* water-solvated [Ti(H3SiO4)(OH)3(H2O)2] complex, distorted octahedral, singlet, ligand bound by 1 O, protonated at O ×3; ligand, in any protonation state: silicate: ωB97M-V/SMD//B3LYP-D4 with no outer waters WBI between Ti and the ligand's donor O 0.78, lowest Ti–OH Wiberg bond index 0.76, largest Ti–O(hydroxo) Wiberg bond index 0.98, smallest Wiberg bond order among the Ti–OH2 bonds 0.19, maximum Ti–OH₂ Wiberg bond index 0.27